DFT results

Formula  Space group  Functional  Lowest ω_opt(Γ) (< 0 if imaginary) [cm-1]
rutile SnO2  P42/mnm  PBEsol  102.8